First-principles data

1. Mg6SeTe5 [Cmmm]: HSE06@PBE calculated band gap 1.18 eV